First-principles data

- Sc5SnS4 (R-3m), no spin: PBE shear modulus μ 48 GPa, tensile modulus 123 GPa
- B2 ScCu: r2SCAN shear modulus μ 45 GPa, tensile modulus 116 GPa
- glaserite-type Rb3LuV2O8: r2SCAN+rVV10 shear modulus μ 30 GPa, tensile modulus 75 GPa
- tetragonal ScTcSn4 (I4/mcm, no. 140): r2SCAN shear modulus μ 62 GPa, tensile modulus 153 GPa
- hexagonal NbO (P63/mmc, no. 194): PBE shear modulus μ 108.7 GPa, tensile modulus 286 GPa
- TlAuCl6 (F-43m): r2SCAN shear modulus μ 4 GPa, tensile modulus 12 GPa
- hexagonal MoNiP (P-62m, no. 189): PBE shear modulus μ 95 GPa, tensile modulus 253 GPa
- trigonal MgPdCd (P-3m1, no. 164): r2SCAN shear modulus μ 29 GPa, tensile modulus 80 GPa